r²SCAN gives zinc-blende-type Al0.75Sc0.25N alloyed with Ti, with cation-site fractions of 12.5% Ti and 4.17% compensating vacancies (relaxed lattice parameters and positions (zero stress), one Al28Sc12Ti6N48 SQS, no configurational averaging) (remark: not checked against measurements) an a-axis lattice parameter of 4.542 Å.
rev-vdW-DF2 gives an ordered monolayer of the sulfonic acid C18H38O3S (R-SO3H → RSO3* + H*, R = octadecyl, H* on a surface anion) on pristine m-ZrO2(-111) (packing density 2.25 molecules/nm², 1 per supercell) (remark: this kind of calculation missed its lab check; such changes were mostly too negative) a ΔWF upon coating (vacuum-level offset, band bending not included) of -1.05 eV.
rev-vdW-DF2 gives the elementary step Mo(C2H5)I3* + * → MoI3* + C2H5* on Mo(110) (remark: this method missed its lab check; the barrier may be too low, as DFT didn't follow the whole path) an ETS − EIS, with the adsorbed reactant as initial state of 0.31 eV.
r²SCAN+rVV10 gives oxygen-deficient, lanthanum-doped HfO2 in the polar Pca21 structure (compensating vacancies on 1.56% of O sites, dopants on 6.25% of cation sites and filling adjacent cation layers one by one along the c axis) (uniform P → −P switching, O through the cation planes via Pbcm, unstressed Hf30La2O63 cell) a saddle-point volume per cation site of 33.09 Å³ and a theoretical band gap Eg (at the transition state) of 3.73 eV.
HSE06 on r²SCAN geometries predicts that C on Si's site at the Frank partial of interstitial type in Si [Fd-3m] (Burgers vector 1/3⟨111⟩, line along ⟨110⟩, fault plane (111), core structure: 5/7 ring, with every atom fourfold, one defect per 15.4 Å of line) (remark: not checked against measurements) has a ground-state charge of the core-segregated defect with EF at the middle of the band gap of 0.00 e and a stable q (bulk site, EF − EV = Eg/2) of 0.00 e.
ωB97M-V//ωB97X-D3(BJ) gives the gas-phase dissociative ionization e⁻ + ZnEt2(NHMe2) → ZnEt(NHMe2) + C2H5⁺ + 2 e⁻ (remark: not checked against measurements) an Eth (thermochemical, 0 K) of 10.92 eV.
PBEsol (partly with r²SCAN force constants) + T-matrix and Boltzmann transport predicts that P on B's site in BN [F-43m] (charge +1, 1 unpaired electron, no free-carrier scattering, 1e20 defects/cm³, 300 K, relaxation-time approximation) (remark: the same calculation in r2SCAN missed its lab check on dopants that give free carriers; the defect's scattering is probably a little low; leaves out scattering by the defect's spin or reorientation) has a frequency at which the cumulative κL reaches 50% of its total of 7.0 THz and a MFP at the 50% point of the phonon thermal conductivity accumulation function of 440 nm.
scalar-relativistic CCSD(T) predicts that a pair of neutral Li and Br atoms in vacuum (lowest-lying state found, measured from the free-atom dissociation limit) (remark: not checked against measurements) has an interaction energy ΔE_int at 1 Å of 26.94 eV, an interaction energy ΔE_int at 1.1 Å of 17.91 eV, an interaction energy ΔE_int at 1.2 Å of 11.16 eV, an interaction energy ΔE_int at 1.3 Å of 6.208 eV, an interaction energy ΔE_int at 1.4 Å of 2.662 eV and an interaction energy ΔE_int at 1.5 Å of 0.172 eV.
HSE06 ΔSCF on r²SCAN+rVV10 geometries gives a C atom (in C2H3O2; bonded to 3 H and C) of reacted acetic acid (split into C2H3O2 (on Hf) and H (on O)) on hydroxylated monoclinic HfO2(-111) surface (2.3 terminal OH/nm², 2.3 bridging OH/nm²) (at a coverage of 0.76/nm²) (remark: its lab check passed, but had no case like this; other products may be lower) a BE(C 1s) relative to E_vac of the surface prior to adsorption (single-line experimental calibration) of 290.78 eV.
r²SCAN+rVV10 predicts that AlCl3 adsorbed on amorphous SiO2 with 4.1 OH per nm² (1.45 nm² cell) (remark: one patch of a glass that a learned potential made; the reference surface relaxed to a lower form; the slab has a lower form) has a Δμ per cell on adsorption (positive for positive end outward) of -0.60 e Å, a zero-point energy (ZPE) contribution to the adsorption energy of 0.02 eV and a harmonic entropy change of adsorption, ΔS_ads(250 °C, 1 bar) of -174 J/(mol K).
B3LYP-D4/C-PCM predicts that the first transition state in the aqueous cleavage of the Si-O bond of SiF2-O in the ring SiF2O(SiH2O)4 (a cluster model of SiO2) by F⁻ (3 further explicit waters, etchant at 1 mol/L, associative path; at this point: Si-F forms) has an interatomic distance r(Si-O) for the bond to the departing group of 1.610 Å, an imaginary frequency magnitude of 149 cm-1, an incipient Si–F bond length of 2.354 Å and a bond angle between the attacking and departing groups of 80 deg.
r²SCAN+rVV10 gives the removal of one surface atom as IrBr3(g) on Ir(111) slab, initially bare, with Br surface coverage of 11.8 atoms per square nanometre (lateral cell area of 0.76 nm²) (remark: not checked against measurements; a rebuilt layer, which a real surface needn't reach; an upper bound) a removal energy at the easiest site found, with any ligands taken from the surface of 3.32 eV.
rev-vdW-DF2 gives CH3NCH2 on Si/Ti-terminated Ti5Si3(0001) (remark: this method missed its lab check on binding energies; the program warned about an electronic state) a harmonic free energy of adsorption at 10 Pa and 200 °C of -1.52 eV, a harmonic free energy of adsorption at 10 Pa and 300 °C of -1.24 eV and a harmonic free energy of adsorption at 10 Pa and 400 °C of -0.96 eV.
rev-vdW-DF2 gives the band of the bend of OH bonded to two Al (the highest in wavenumber of 4 such; one mode per cell) at the reacting site after the step O-H* + O-MoF5* → (O)2MoF4* + HF (earlier: MoF6 binds at O-H and loses F as HF) on hydroxylated α-Al2O3(0001) surface with 15.3 bridging OH groups per nm² (lateral cell size 1.4 nm²) (remark: such values missed their lab check in r2SCAN+rVV10; the product may have lower forms) a harmonic vibrational frequency of 1045 cm-1.
PBE0-D3(BJ)//ωB97X-D3(BJ) gives gaseous Co(SiH3)(CO)⁺ (doublet, cation of: carbonyl(silyl)cobalt) an electronic energy of the quartet relative to the doublet of 0.27 eV.
r²SCAN-D4//ωB97X-D3(BJ) gives the dipolar dissociation (DD) channel e⁻ + MgH2 → H⁻ + [MgH]⁺ + e⁻ (gas phase) (remark: not checked against measurements) an Eth (thermochemical, 0 K) of 9.26 eV.